* CoPtRh₃Al₃ [P4mm, #99]: DFT (r2SCAN) Hill-averaged shear modulus GH 109.3 GPa, Hill-averaged Young's modulus 280.8 GPa, single-crystal elastic constant C11 354.8 GPa, single-crystal elastic constant C12 129.3 GPa, single-crystal elastic constant C13 165.7 GPa, single-crystal elastic constant C33 326.7 GPa
* CuHg₂GaS₄ [I-42m, #121]: PET-MAD-S 1.6 (machine-learned potential) Hill-averaged shear modulus GH 20.75 GPa, Hill-averaged Young's modulus 56.31 GPa, single-crystal elastic constant C11 80.51 GPa, single-crystal elastic constant C12 54.46 GPa, single-crystal elastic constant C13 58.61 GPa, single-crystal elastic constant C33 86.68 GPa
* W₅Mo₃ [P4/mmm, #123]: DFT (PBEsol) Hill-averaged shear modulus GH 149.4 GPa, Hill-averaged Young's modulus 385.8 GPa, single-crystal elastic constant C11 535.9 GPa, single-crystal elastic constant C12 191.4 GPa, single-crystal elastic constant C13 194.7 GPa, single-crystal elastic constant C33 534.9 GPa
* SnSiSSe₃ [P2₁/m, #11]: PET-OMAD-S+D3(BJ) (machine-learned potential) (remark: doubtful: it relaxed to a cell whose proportions differ from the given one's by over 8%) Hill-averaged shear modulus GH 26.42 GPa, Hill-averaged Young's modulus 66.61 GPa, VRH Poisson's ratio 0.261
* AlB2-type MnB2 [P6/mmm]: CHGNet 0.3.0 (machine-learned potential) (remark: not the ground state) Hill-averaged shear modulus GH 28.16 GPa, Hill-averaged Young's modulus 82.09 GPa, single-crystal elastic constant C11 456.3 GPa, single-crystal elastic constant C12 324.5 GPa, single-crystal elastic constant C13 273.9 GPa, single-crystal elastic constant C33 336.3 GPa
* Ti3MoGa2 [Cmmm]: SevenNet-l3i5 (machine-learned potential) Hill-averaged shear modulus GH 24.99 GPa, Hill-averaged Young's modulus 70.22 GPa, VRH Poisson's ratio 0.405, isotropic aggregate VP 4.858 km/s, transverse wave speed cT in a polycrystalline solid 1.940 km/s, Debye temperature ΘD from the average sound velocity 260.8 K
* MnAl₂Ge [P6₃/mmc, #194]: MACE-MPA-0 (machine-learned potential) Hill-averaged shear modulus GH 27.22 GPa, Hill-averaged Young's modulus 75.83 GPa, single-crystal elastic constant C11 161.9 GPa, single-crystal elastic constant C12 152.3 GPa, single-crystal elastic constant C13 46.53 GPa, single-crystal elastic constant C33 246.8 GPa
* CoAsO₄ [Pnc2, #30]: r2SCAN+rVV10 Hill-averaged shear modulus GH 167.2 GPa, Hill-averaged Young's modulus 412.5 GPa, VRH Poisson's ratio 0.233, isotropic aggregate VP 8.764 km/s, transverse wave speed cT in a polycrystalline solid 5.168 km/s
* AuRhSe₂ [P6₃/mmc, #194]: DFT (PBEsol) Hill-averaged shear modulus GH 24.49 GPa, Hill-averaged Young's modulus 67.69 GPa, single-crystal elastic constant C11 115.0 GPa, single-crystal elastic constant C12 55.70 GPa, single-crystal elastic constant C13 84.19 GPa, single-crystal elastic constant C33 275.9 GPa
* Cs₂KSnOF₅ [I4mm, #107]: DFT (PBEsol) Hill-averaged shear modulus GH 17.09 GPa, Hill-averaged Young's modulus 43.71 GPa, single-crystal elastic constant C11 55.82 GPa, single-crystal elastic constant C12 30.95 GPa, single-crystal elastic constant C13 17.34 GPa
* Hf3W2C2N3 [R3m]: MACE-MPA-0 (machine-learned potential) Hill-averaged shear modulus GH 128.2 GPa, Hill-averaged Young's modulus 333.0 GPa, single-crystal elastic constant C11 458.0 GPa, single-crystal elastic constant C12 189.9 GPa, single-crystal elastic constant C13 186.0 GPa, single-crystal elastic constant C33 446.2 GPa
* ZrNbTa₂Ge₂ [P4mm, #99]: PET-OMat-S (machine-learned potential) Hill-averaged shear modulus GH 44.81 GPa, Hill-averaged Young's modulus 123.0 GPa, single-crystal elastic constant C11 203.8 GPa, single-crystal elastic constant C12 199.2 GPa, single-crystal elastic constant C13 80.90 GPa, single-crystal elastic constant C33 318.7 GPa
* AgCu2Bi4 [R-3m]: PET-OMat-S (machine-learned potential) Hill-averaged shear modulus GH 8.92 GPa, Hill-averaged Young's modulus 25.40 GPa, single-crystal elastic constant C11 71.68 GPa, single-crystal elastic constant C12 52.56 GPa, single-crystal elastic constant C13 50.90 GPa, single-crystal elastic constant C33 58.34 GPa
* HfTaRu2O8 [C2/m]: MACE-MPA-0 (machine-learned potential) Hill-averaged shear modulus GH 68.47 GPa, Hill-averaged Young's modulus 184.4 GPa, VRH Poisson's ratio 0.347, isotropic aggregate VP 5.998 km/s, transverse wave speed cT in a polycrystalline solid 2.907 km/s, Debye temperature ΘD from the average sound velocity 427.5 K
* RuAuP [F-43m, #216]: PET-OMat-S (machine-learned potential) Hill-averaged shear modulus GH 38.21 GPa, Hill-averaged Young's modulus 106.8 GPa, single-crystal elastic constant C11 258.4 GPa, single-crystal elastic constant C12 131.0 GPa, single-crystal elastic constant C44 26.78 GPa, VRH Poisson's ratio 0.397
* Ca₂IrZnC [P4/mmm, #123]: PET-OMat-S (machine-learned potential) Hill-averaged shear modulus GH 40.80 GPa, Hill-averaged Young's modulus 103.1 GPa, single-crystal elastic constant C11 126.3 GPa, single-crystal elastic constant C12 6.80 GPa, single-crystal elastic constant C13 28.30 GPa, single-crystal elastic constant C33 366.3 GPa
* EuNiPb₃ [I4mm, #107]: PET-OMat-S (machine-learned potential) Hill-averaged shear modulus GH 8.01 GPa, Hill-averaged Young's modulus 22.74 GPa, single-crystal elastic constant C11 69.95 GPa, single-crystal elastic constant C12 36.57 GPa, single-crystal elastic constant C13 37.65 GPa, single-crystal elastic constant C33 64.33 GPa
* Ba₂Sc₂O₅ [P4/mmm, #123]: DFT (r2SCAN) Hill-averaged shear modulus GH 49.92 GPa, Hill-averaged Young's modulus 130.9 GPa, single-crystal elastic constant C11 177.1 GPa, single-crystal elastic constant C12 139.8 GPa, single-crystal elastic constant C13 66.35 GPa
* Na₂Zn₂AsP [P-4m2, #115]: optB88-vdW Hill-averaged shear modulus GH 20.98 GPa, Hill-averaged Young's modulus 55.87 GPa, single-crystal elastic constant C11 87.49 GPa, single-crystal elastic constant C12 51.94 GPa, single-crystal elastic constant C13 29.73 GPa, single-crystal elastic constant C33 100.5 GPa
* EuAg [Pnma]: PET-OMat-S (machine-learned potential) Hill-averaged shear modulus GH 18.19 GPa, Hill-averaged Young's modulus 46.50 GPa, VRH Poisson's ratio 0.279, isotropic aggregate VP 2.845 km/s, transverse wave speed cT in a polycrystalline solid 1.576 km/s, Debye temperature ΘD from the average sound velocity 169.2 K
* TaCrSi₃C₅ [P3m1, #156]: PET-OMat-S (machine-learned potential) Hill-averaged shear modulus GH 89.09 GPa, Hill-averaged Young's modulus 230.0 GPa, single-crystal elastic constant C11 365.4 GPa, single-crystal elastic constant C12 99.32 GPa, single-crystal elastic constant C13 102.3 GPa, single-crystal elastic constant C33 313.0 GPa
* CoMn₂NbO₆ [P1, #1]: hybrid DFT (HSE06) Hill-averaged shear modulus GH 54.51 GPa, Hill-averaged Young's modulus 146.3 GPa, highest spin magnetic moment among all atomic sites 4.349 μB, VRH Poisson's ratio 0.342, isotropic aggregate VP 6.492 km/s, transverse wave speed cT in a polycrystalline solid 3.184 km/s
* Au2AgCu2In2 [C2/m]: PET-OMAD-S (machine-learned potential) Hill-averaged shear modulus GH 20.84 GPa, Hill-averaged Young's modulus 58.23 GPa, VRH Poisson's ratio 0.397, isotropic aggregate VP 3.158 km/s, transverse wave speed cT in a polycrystalline solid 1.304 km/s, Debye temperature ΘD from the average sound velocity 172.1 K
* Cs₂CeCl₆ [Fm-3m, #225]: PET-OMat-S+D3(BJ) (machine-learned potential) Hill-averaged shear modulus GH 3.80 GPa, Hill-averaged Young's modulus 10.22 GPa, single-crystal elastic constant C11 14.19 GPa, single-crystal elastic constant C12 9.36 GPa, single-crystal elastic constant C44 5.15 GPa, VRH Poisson's ratio 0.345